| compound | system | theory | remark | result |
|---|---|---|---|---|
| reaction Rh(hfac)* + O* → Rh* + CF3C(O)2CHC(CF3)O* on Rh(211) | hfac: hexafluoroacetylacetonate | harmonic transition-state theory on optB88-vdW//rev-vdW-DF2 | the same calculation in rev-vdW-DF2 missed its lab check on barriers | base-10 logarithm of the per-site forward rate constant in s⁻¹ at 200 °C and unit coverages -4.0; base-10 logarithm of the per-site forward rate constant in s⁻¹ at 300 °C and unit coverages -1.0; base-10 logarithm of the per-site forward rate constant in s⁻¹ at 400 °C and unit coverages 1.1; 300 °C reverse rate constant per site at unit coverages, log10(k/s⁻¹) 8.3 |
| the reaction NH2N* → NHN* + H* on Mo(111) | - | harmonic transition-state theory on r2SCAN+rVV10//rev-vdW-DF2 | the same calculation in rev-vdW-DF2 missed its lab check on barriers | log₁₀ of the forward rate constant kf (s⁻¹) at 200 °C 6.0; log₁₀ of the forward rate constant kf (s⁻¹) at 300 °C 7.3; log₁₀ of the forward rate constant kf (s⁻¹) at 400 °C 8.2; 300 °C reverse rate constant per site at unit coverages, log10(k/s⁻¹) 1.6 |
| dissociation of adsorbed CH₂NH into adsorbed CHNH and H on Ru(10-15) | - | harmonic transition-state theory on rev-vdW-DF2 | this method missed its lab check on barriers | log₁₀ of the forward rate constant kf (s⁻¹) at 200 °C 10.2; log₁₀ of the forward rate constant kf (s⁻¹) at 300 °C 10.6; log₁₀ of the forward rate constant kf (s⁻¹) at 400 °C 10.9; 300 °C reverse rate constant per site at unit coverages, log10(k/s⁻¹) 5.5; log10 of the reactive sticking coefficient at 300 °C 0.0 |
| reaction Ir(EtCp)(chd)* → Ir(cyclo[C(CHCH3)CHCHCHCH])(chd)* + H* on Ir(111) | chd: 1,3-cyclohexadiene | harmonic transition-state theory on rev-vdW-DF2 | this method missed its lab check on barriers | log₁₀ of the forward rate constant kf (s⁻¹) at 200 °C 8.1; log₁₀ of the forward rate constant kf (s⁻¹) at 300 °C 9.1; log₁₀ of the forward rate constant kf (s⁻¹) at 400 °C 9.9; 300 °C reverse rate constant per site at unit coverages, log10(k/s⁻¹) -16.5; log10 of the reactive sticking coefficient at 300 °C 0.0 |